Q: What does DFT (PBEsol) give for the (110) surface of LaCu2SnSb (P4/nmm) (6.6 Å film)?
A: The DOS within ~0.2 eV of EF is 0.396 states/eV per atom.

Task: estimate the DFT (PBEsol) result for AlAu₂La₂(100) (No. 127) (11.8 Å thin film).
Answer: DOS within ~0.2 eV of EF 0.737 states/eV per atom